Calculations on SbAlSe2Te (R3m) (on the lattice of SbScSe2Te) with PBE+D3(BJ) yield a second-order elastic constant C33 of 28.75 GPa, a second-order elastic constant C44 of 8.94 GPa and a Poisson's ratio (Voigt–Reuss–Hill average) of 0.320.
Calculations on BBaF2GaO3 (P-62c) with PBEsol yield a second-order elastic constant C33 of 88.37 GPa and a second-order elastic constant C44 of 38.00 GPa.
With r2SCAN+D3(BJ)-ATM, we obtain for hexagonal GaTe (P63/mmc) a second-order elastic constant C33 of 26.15 GPa, a second-order elastic constant C44 of 7.70 GPa and a Poisson's ratio (Voigt–Reuss–Hill average) of 0.230.
With r²SCAN, we obtain for La4O9Y2 (R3) a second-order elastic constant C33 of 143.6 GPa, a second-order elastic constant C44 of 64.99 GPa, a Poisson's ratio (Voigt–Reuss–Hill average) of 0.366, a longitudinal sound velocity vl (polycrystalline) of 5.310 km/s, a polycrystalline transverse sound velocity of 2.443 km/s and a Debye temperature from elastic wave velocities of 328.8 K.
Calculations on BaAg2S2 (P-3m1) with PBEsol yield a second-order elastic constant C33 of 105.0 GPa, a second-order elastic constant C44 of 9.25 GPa, a Poisson's ratio (Voigt–Reuss–Hill average) of 0.366, a longitudinal sound velocity vl (polycrystalline) of 3.795 km/s, a polycrystalline transverse sound velocity of 1.747 km/s and a Debye temperature from elastic wave velocities of 206.1 K.
With PBE, we obtain for HfO4Zr (I-4m2) a second-order elastic constant C33 of 223.2 GPa and a second-order elastic constant C44 of 18.86 GPa.
With rev-vdW-DF2, we obtain for Mo2SeTe3 (P3m1) a second-order elastic constant C33 of 46.44 GPa, a second-order elastic constant C44 of 15.32 GPa and a Poisson's ratio (Voigt–Reuss–Hill average) of 0.223.
With rev-vdW-DF2, we obtain for 1T-HfSe2 a second-order elastic constant C33 of 38.77 GPa, a second-order elastic constant C44 of 11.27 GPa and a Poisson's ratio (Voigt–Reuss–Hill average) of 0.218.
With PBE+D3(BJ), we obtain for CdSe (P3221) a second-order elastic constant C33 of 69.48 GPa, a second-order elastic constant C44 of 15.33 GPa, a longitudinal sound velocity vl (polycrystalline) of 2.623 km/s, a polycrystalline transverse sound velocity of 1.611 km/s and a Debye temperature from elastic wave velocities of 183.1 K. In experiments on CdSe (P63mc), the longitudinal speed of sound is 3.63 km/s, the transverse speed of sound is 1.54 km/s (single crystal, 300 K, piezoelectrically active shear mode) and the Debye temperature is 180 K.
With r2SCAN+rVV10, we obtain for Li2O6WZr (P4/m) a second-order elastic constant C33 of 480.6 GPa and a second-order elastic constant C44 of 58.76 GPa.
Calculations on AsB (P-6m2) with rev-vdW-DF2 yield a second-order elastic constant C33 of 24.15 GPa, a second-order elastic constant C44 of 5.63 GPa and a Poisson's ratio (Voigt–Reuss–Hill average) of 0.235. Experimentally, AsB (cubic, F-43m) has a Poisson's ratio of 0.22.
With PBEsol, we obtain for AsIrSc (P-62m) a second-order elastic constant C33 of 265.4 GPa, a second-order elastic constant C44 of 69.27 GPa, a Poisson's ratio (Voigt–Reuss–Hill average) of 0.304, a longitudinal sound velocity vl (polycrystalline) of 5.165 km/s, a polycrystalline transverse sound velocity of 2.740 km/s and a Debye temperature from elastic wave velocities of 361.0 K.